{"compound": "InGaZnO₄ in a low-density amorphous state at 5.53 g/cm³", "system": "In atom (neighbours O at 2.01, 2.16, 2.17, 2.22 and 2.29 Å; nearest metal In at 3.25 Å; 4.72 Å from the defect) at an O vacancy holding one H (charge 0; as H on metal; the missing O was bonded to 2 In and 1 Ga; nearest metals Ga at 1.7 Å, In at 2.6 Å, Ga at 2.9 Å, Zn at 3.2 Å and Ga at 3.5 Å)", "method": "r2SCAN", "remark": "not checked against measurements; a learned potential made the glass; it may ionize in a larger cell; this method's Ga and In couplings were 30 to 70% too small in two measured radicals; the isotropic part lacks core polarization; this form is never the stable one in HSE06", "isotropic hyperfine interaction with the indium-115 nucleus [MHz]": 170, "¹¹⁵In HFCC (smallest-magnitude principal component) [MHz]": 167, "principal hyperfine parameter A_ii of ¹¹⁵In (second largest in magnitude) [MHz]": 168, "principal value of A(¹¹⁵In) with the largest magnitude [MHz]": 175}